Formula  System  Method  Remark  Result
low-density amorphous structure of InGaZnO4 at 5.53 grams per cubic centimetre  O atom (bonded to 2 In and 1 Ga; 3.20 Å from the defect) at an O vacancy (charge +2; the missing O was bonded to 2 In, 1 Ga and 1 Zn; nearest metals Ga at 2.2 Å, In at 2.3 Å, In at 2.6 Å, Zn at 3.7 Å and Zn at 3.7 Å)  LAK on r²SCAN geometries  such values missed their lab check; a learned potential made the glass; includes a lasting rearrangement of the glass  ¹⁷O QCC (C_Q) 3.06 MHz
α-cristobalite SiO2(101) at a hydroxyl coverage of 4.9 nm⁻² (one OH per silanol Si)  reaction O-AlMe(OiPr)* + NH2 → O-Al(OiPr)(CH2)* + NH3 (hydrogen abstraction by a radical; following O-H* + AlMe2(OiPr) → O-AlMe(OiPr)* + CH4; the grafted Al is bonded to one O and one OH of the surface), 1.63 nm² cell  r²SCAN+rVV10  not checked against measurements; no other adsorption site was searched  energy of adsorption of the unreacted species (exothermic taken as negative) -0.08 eV
CH3CH(CH3)CH(CH3)CH3 adsorbed on Ru/Si-terminated CsCl-type RuSi(110)  -  RPBE//rev-vdW-DF2  the same calculation in rev-vdW-DF2 missed its lab check  adsorption energy ΔE_ads (exothermic negative) 0.39 eV; formation energy relative to CH4(g) and H2(g) 4.46 eV
gas-phase ion-pair formation e⁻ + YH(OMe)2 → Y(OMe)2⁺ + H⁻ + e⁻  -  r²SCAN-D4//ωB97X-D3(BJ)  not checked against measurements  reaction threshold energy from thermochemistry at 0 K 7.54 eV